DFT results

crystal, case, method, remark, ⁷¹Ga quadrupolar coupling constant C_Q [MHz]
amorphous InGaZnO4 (cooled at 270 K/ps), "Ga atom (bonded to 4 O at 1.82 to 1.92 Å), defect-free, quenched sample 5", r2SCAN with semicore states, such values missed their lab check; a learned potential made the glass, 17.5